DFT results

Formula & Symmetry & Case & Method & Remark & ΔE$_{f}$ [eV] \\
\hline
β-technetium trichloride & - & neutral vacant Cl site (site 2 of 2), chlorine-rich, 32 atoms/cell & r²SCAN+rVV10 & - & 3.10 \\
ZrPtSe$_{2}$Te$_{2}$ & No. 156 & neutral vacant Zr site (next to 6 Se), supercell size: 36 atoms, reference: pure elements & r²SCAN+rVV10 & - & 6.64 \\
Y$_{8}$Ge$_{5}$Te & No. 82 & neutral Te self-interstitial, supercell size: 28 atoms, reference: pure elements & PET-OMat-S (machine-learned potential) & - & 0.70 \\
SnGe5Si8 & R3m & neutral Ge vacancy (site 3 of 5), 42-atom cell, from the pure elements & PET-OMat-S (machine-learned potential) & doubtful: a label or description may not fit the structure that was computed & 0.61 \\